Simulation summary

According to r2SCAN+rVV10, C18H16N4O in C2/c, no. 15 has a number of electrons in occupied 2p states per N atom of 3.4 and a band center ε_2p − E_VBM of occupied N states of -4.88 eV. At the DFT-r2SCAN level, LaPtIn in Pnma, no. 62 shows a number of electrons in occupied 5d states per La atom of 2.1, a DOS-weighted average of E − E_F over occupied La 5d states of -2.67 eV, a number of electrons in occupied 4f states per La atom of 0.2, a DOS-weighted average of E − E_F over occupied La 4f states of -2.08 eV, a number of electrons in occupied 5d states per Pt atom of 8.9 and a DOS-weighted average of E − E_F over occupied Pt 5d states of -3.46 eV. According to DFT-r2SCAN, TaNiPtCu in I-4m2, no. 119 has a number of electrons in occupied 5d states per Ta atom of 4.1, a DOS-weighted average of E − E_F over occupied Ta 5d states of -3.73 eV, a number of electrons in occupied 3d states per Ni atom of 8.8, a DOS-weighted average of E − E_F over occupied Ni 3d states of -2.49 eV, a number of electrons in occupied 5d states per Pt atom of 8.9 and a DOS-weighted average of E − E_F over occupied Pt 5d states of -4.91 eV. At the DFT-r2SCAN level, Cu2ZnGeSe2S2 in Fmm2 shows a number of electrons in occupied 4p states per Ge atom of 2.2, a number of electrons in occupied 4p states per Se atom of 4.8, a band center ε_4p − E_VBM of occupied Se states of -3.84 eV, a number of electrons in occupied 3p states per S atom of 4.8 and a band center ε_3p − E_VBM of occupied S states of -4.45 eV. At the DFT-r2SCAN level, Sc2Au2Ga in P4/mbm, no. 127 shows a number of electrons in occupied 3d states per Sc atom of 1.9, a DOS-weighted average of E − E_F over occupied Sc 3d states of -2.40 eV, a number of electrons in occupied 5d states per Au atom of 9.5, a DOS-weighted average of E − E_F over occupied Au 5d states of -5.42 eV, a number of electrons in occupied 4s states per Ga atom of 1.4 and a DOS-weighted average of E − E_F over occupied Ga 4s states of -6.14 eV. According to DFT-r2SCAN, La3Al2Sn4 in C2/m has a number of electrons in occupied 5s states per Sn atom of 1.3, a DOS-weighted average of E − E_F over occupied Sn 5s states of -7.85 eV, a number of electrons in occupied 5p states per Sn atom of 2.7 and a DOS-weighted average of E − E_F over occupied Sn 5p states of -2.83 eV. At the r2SCAN+rVV10 level, Cs3AuIBr in P21/m shows a number of electrons in occupied 5p states per Cs atom of 6.0, a band center ε_5p − E_VBM of occupied Cs states of -10.06 eV, a number of electrons in occupied 5d states per Au atom of 9.9, a band center ε_5d − E_VBM of occupied Au states of -3.17 eV, a number of electrons in occupied 5p states per I atom of 5.7 and a band center ε_5p − E_VBM of occupied I states of -3.58 eV. According to DFT-r2SCAN, Zr4AlGe in I422 has a number of electrons in occupied 4d states per Zr atom of 3.1, a DOS-weighted average of E − E_F over occupied Zr 4d states of -1.18 eV, a number of electrons in occupied 3p states per Al atom of 2.3, a DOS-weighted average of E − E_F over occupied Al 3p states of -2.05 eV, a number of electrons in occupied 4s states per Ge atom of 1.3 and a DOS-weighted average of E − E_F over occupied Ge 4s states of -8.81 eV. At the DFT-r2SCAN level, NiPtZn3 in C2/c shows a number of electrons in occupied 3d states per Ni atom of 9.1, a DOS-weighted average of E − E_F over occupied Ni 3d states of -1.52 eV, a number of electrons in occupied 5d states per Pt atom of 9.3, a DOS-weighted average of E − E_F over occupied Pt 5d states of -3.69 eV, a number of electrons in occupied 3d states per Zn atom of 10 and a DOS-weighted average of E − E_F over occupied Zn 3d states of -7.60 eV. At the r2SCAN+rVV10 level, C12H11N5O2S in Pc, no. 7 shows a number of electrons in occupied 2p states per N atom of 3.2, a band center ε_2p − E_VBM of occupied N states of -5.97 eV, a number of electrons in occupied 3p states per S atom of 4.4 and a band center ε_3p − E_VBM of occupied S states of -1.35 eV. According to DFT-r2SCAN, Sc2CuAg3 in P4mm, no. 99 has a number of electrons in occupied 3d states per Sc atom of 1.9, a DOS-weighted average of E − E_F over occupied Sc 3d states of -1.97 eV, a number of electrons in occupied 3d states per Cu atom of 9.7, a DOS-weighted average of E − E_F over occupied Cu 3d states of -3.02 eV, a number of electrons in occupied 4d states per Ag atom of 9.8 and a DOS-weighted average of E − E_F over occupied Ag 4d states of -5.33 eV. At the r2SCAN+rVV10 level, GaRhF6 in C2/m, no. 12 shows a number of electrons in occupied 2p states per F atom of 5.5 and a band center ε_2p − E_VBM of occupied F states of -4.41 eV.